First-principles data

[PBE] cesium hexaiodostannate (Fm-3m), (111)-oriented surface, 7.0 Å thin film: surface energy = 0.04 J/m²
[PBEsol] ScInO3 (R3c), (11-20) surface, 5.4 Å film: surface energy = 1.38 J/m²
[r2SCAN] potassium aluminum molybdate (P-3m1), (10-10)-oriented surface, 9.7 Å thin film (remark: doubtful: it includes the strain energy of another functional's geometry): surface energy = 2.14 J/m²
[r2SCAN] tetragonal zirconium trialuminide, (100)-oriented surface, 4.0 Å thin film (remark: doubtful: it includes the strain energy of another functional's geometry): surface energy = 1.81 J/m²
[MACE-MPA-0 (machine-learned potential)] Cd₂Pb₃SeTe₄ (R-3m), (11-20)-oriented surface, 4.4 Å thin film: surface energy = 0.08 J/m²
[SevenNet-l3i5+D3(BJ) (machine-learned potential)] BaLiTeF (P4/nmm), (100) surface, 4.5 Å film: surface energy = 0.59 J/m²
[PET-MAD-S 1.6 (machine-learned potential)] calcium metavanadate (C2/m), (110)-oriented surface, 10.4 Å thin film: surface energy = 0.55 J/m²
[PBE+D3(BJ)] zinc-blende gallium(III) arsenide (F-43m), (110)-oriented surface, 8.0 Å thin film (remark: doubtful: it includes the strain energy of another functional's geometry): surface energy = 0.81 J/m² [expt.: surface energy = 0.86 J/m² (zinc-blende, (110) face)]
[PBE] VS (Pnma), (100) surface, 11.7 Å film: surface energy = 1.00 J/m²
[RPBE+D3] CdMgSSe (P3m1), (11-20)-oriented surface, 8.3 Å thin film (remark: doubtful: it includes the strain energy of another functional's geometry): surface energy = 0.52 J/m²
[PBE] CuAl2-type Ta2Ni (I4/mcm), (101) surface, 3.8 Å film: surface energy = 2.66 J/m²
[PBE] VNbS4 (Cmmm), (100) surface, 8.2 Å film (remark: doubtful: it includes the strain energy of another functional's geometry): surface energy = 0.30 J/m²
[LDA] L12 Zn₃Mn, (111)-oriented surface, 8.8 Å thin film (remark: not the ground state; doubtful: it includes the strain energy of another functional's geometry): surface energy = 1.49 J/m²
[LDA] tantala (Pmmn), (010)-oriented surface, 6.6 Å thin film (remark: doubtful: it includes the strain energy of another functional's geometry): surface energy = 1.09 J/m²
[PBEsol+U] beta-cuprous aluminate, (100)-oriented surface, 13.0 Å thin film (remark: doubtful: it includes the strain energy of another functional's geometry): surface energy = 1.66 J/m²
[r2SCAN] ZrTiO4 (Pmma), (100) surface, 7.8 Å film: surface energy = 0.85 J/m²
[PET-OMat-S (machine-learned potential)] In2AlSb3 (I-4m2), (100) surface, 9.1 Å film: surface energy = 0.40 J/m²
[LDA] AlBN₂ (P3m1), (11-20)-oriented surface, 8.6 Å thin film (remark: doubtful: it includes the strain energy of another functional's geometry): surface energy = 1.23 J/m²
[PBE] zinc-blende TiC (F-43m), (110) surface, 11.7 Å film: surface energy = 1.88 J/m² [expt.: TiC (Fm-3m): mean surface energy = 1.19 J/m² (face)]
[PBEsol] indium gallium aluminum phosphide (InGa₂AlP₄) (Cm), (010)-oriented surface, 9.8 Å thin film: surface energy = 0.73 J/m²
[PBEsol] pyrite-type magnesium fluoride, (001)-oriented surface, 7.4 Å thin film: surface energy = 0.87 J/m²
[PET-OMat-S (machine-learned potential)] Mn4Cu (R-3m), (10-11) surface, 4.2 Å film: surface energy = 2.47 J/m²
[r2SCAN+SOC] Al₃N₂As (Imm2), (100)-oriented surface, 4.9 Å thin film (remark: doubtful: it includes the strain energy of another functional's geometry): surface energy = 1.27 J/m²
[MACE-MPA-0 (machine-learned potential)] Mg4ZnO5 (C2/m), (100) surface, 12.9 Å film: surface energy = 2.56 J/m²